formula, space group, theory, remark, result
ordered Mg0.5Hg0.5O, R-3m, hybrid DFT (HSE06), -, "HSE06 Fermi surface complexity factor for electrons 9.2; me* (HSE06, lightest direction) 0.33 m_0; largest principal electron effective mass (HSE06) 1.48 m_0; assured electron Fermi-surface complexity factor Nv*K* at the HSE06 level 9.2; assured conduction-band density of states effective mass at the HSE06 level 1.94 m_0; minimum vertical separation between the two lowest conduction bands near the CBM (HSE06, up to 5 eV) 3.38 eV"
Pr3SbO7, Cmcm, hybrid DFT (HSE06), without spin-orbit coupling, "HSE06 Fermi surface complexity factor for electrons 1; me* (HSE06, lightest direction) 0.45 m_0; largest principal electron effective mass (HSE06) 0.61 m_0; min[E_CB2(k) − E_CB1(k)] for k near the CBM (HSE06) 1.15 eV; assured electron Fermi-surface complexity factor Nv*K* at the HSE06 level 1; assured conduction-band density of states effective mass at the HSE06 level 0.52 m_0"
Bi6TeO12, R-3, hybrid DFT (HSE06), -, "HSE06 Fermi surface complexity factor for electrons 7.3; me* (HSE06, lightest direction) 0.58 m_0; largest principal electron effective mass (HSE06) 1.71 m_0; min[E_CB2(k) − E_CB1(k)] for k near the CBM (HSE06) 0.40 eV; assured electron Fermi-surface complexity factor Nv*K* at the HSE06 level 7.3; assured conduction-band density of states effective mass at the HSE06 level 3.89 m_0"
InTa3O9, C2/c, hybrid DFT (HSE06), -, "HSE06 Fermi surface complexity factor for electrons 1.9; me* (HSE06, lightest direction) 1.76 m_0; largest principal electron effective mass (HSE06) 5.43 m_0; min[E_CB2(k) − E_CB1(k)] for k near the CBM (HSE06) 0.16 eV; assured electron Fermi-surface complexity factor Nv*K* at the HSE06 level 1; assured conduction-band density of states effective mass at the HSE06 level 2.59 m_0"
SrAuO2, C2/m, hybrid DFT (HSE06), -, "HSE06 Fermi surface complexity factor for electrons 2.8; me* (HSE06, lightest direction) 0.31 m_0; largest principal electron effective mass (HSE06) 1.72 m_0; min[E_CB2(k) − E_CB1(k)] for k near the CBM (HSE06) 1.6 eV; assured electron Fermi-surface complexity factor Nv*K* at the HSE06 level 2.7; assured conduction-band density of states effective mass at the HSE06 level 1.13 m_0"
Y3GaO6, Cmc21, hybrid DFT (HSE06), -, "HSE06 Fermi surface complexity factor for electrons 1; me* (HSE06, lightest direction) 0.46 m_0; largest principal electron effective mass (HSE06) 0.49 m_0; min[E_CB2(k) − E_CB1(k)] for k near the CBM (HSE06) 0.92 eV; assured electron Fermi-surface complexity factor Nv*K* at the HSE06 level 1; assured conduction-band density of states effective mass at the HSE06 level 0.47 m_0"
MgZrN2, I41/amd, hybrid DFT (HSE06), -, "HSE06 Fermi surface complexity factor for electrons 1.5; me* (HSE06, lightest direction) 0.20 m_0; largest principal electron effective mass (HSE06) 1.39 m_0; min[E_CB2(k) − E_CB1(k)] for k near the CBM (HSE06) 2.11 eV; assured electron Fermi-surface complexity factor Nv*K* at the HSE06 level 1.5; assured conduction-band density of states effective mass at the HSE06 level 0.38 m_0"
Ruddlesden–Popper Ba3Zr2O7, -, hybrid DFT (HSE06), -, "HSE06 Fermi surface complexity factor for electrons 2.8; me* (HSE06, lightest direction) 0.36 m_0; min[E_CB2(k) − E_CB1(k)] for k near the CBM (HSE06) 0.16 eV; assured electron Fermi-surface complexity factor Nv*K* at the HSE06 level 2.8; assured conduction-band density of states effective mass at the HSE06 level 1.06 m_0; minimum vertical separation between the two lowest conduction bands near the CBM (HSE06, up to 5 eV) 0.16 eV"